DFT results

## PO on Si-terminated NbSi2(10-12)
RPBE//rev-vdW-DF2 results
remark: the same calculation in rev-vdW-DF2 missed its lab check; some starts fell apart, so it may be short-lived
formation energy E_f with respect to gaseous H2O, PH3 and H2: -0.55 eV

## RhF adsorbed on Si-terminated MnP-type RhSi(011) (axes b < a < c)
rev-vdW-DF2 results
remark: this method missed its lab check; a bond is so stretched that an adsorbate may be little more than its pieces
ΔE_f (vs. Rh(s), HF(g), H2(g)): -0.05 eV

## adsorbed Mo atom on Si-terminated tetragonal MoSi2(112) in the presence of preadsorbed O (14.5 atoms nm⁻²), surface cell area 1.24 nm²
optB88-vdW//rev-vdW-DF2 results
remark: the same calculation in rev-vdW-DF2 missed its lab check on clean surfaces; the surface itself rearranges; the layer rearranges into a higher form than its reference, and a lower one may exist; the layer has a lower arrangement that the search missed; may include a further rebuilding of the surface
formation energy relative to Mo(s): 0.62 eV
E_ads − E_ads(clean surface), positive if weaker: -0.09 eV

## CH3CH2CH2CH2 adsorbed on Al/Sc-terminated Al3Sc(111)
r²SCAN+rVV10//rev-vdW-DF2 results
remark: the same calculation in rev-vdW-DF2 missed its lab check
formation energy relative to CH4(g) and H2(g): 2.27 eV

## CH3CH2CH adsorbed on Co/Si-terminated CoSi(100)
RPBE//rev-vdW-DF2 results
remark: the same calculation in rev-vdW-DF2 missed its lab check
formation energy relative to CH4(g) and H2(g): 2.82 eV

## Cl_O in amorphous In-Ga-Zn-O (In:Ga:Zn = 4:1:1), O site originally coordinated by Ga (2.07 Å) and three In (2.18, 2.19, 2.20 Å), E_F at the CBM, referenced to ½Cl2 and ½O2
DFT (r2SCAN) results
remark: a learned potential made the glass; not checked against measurements; one site in one model
energy of formation for charge state +1: 2.06 eV

## atomic oxygen adsorbed on the Ru(0001) surface with 1.9 preadsorbed acetylacetonate ligands per nm², 1.59 nm² cell, acac: acetylacetonate
RPBE//rev-vdW-DF2 results
remark: the same calculation in rev-vdW-DF2 missed its lab check on clean surfaces
formation energy relative to H2O(g) and H2(g): 0.10 eV

## BHOC(CH3)(CHC(CH3)(O)) adsorbate on Rh(211)
RPBE//rev-vdW-DF2 results
remark: the same calculation in rev-vdW-DF2 missed its lab check; a bond is so stretched that an adsorbate may be little more than its pieces; some starts fell apart, so it may be short-lived
formation energy w.r.t. BH3(g) + H2O(g) + CH4(g) + H2(g): 4.22 eV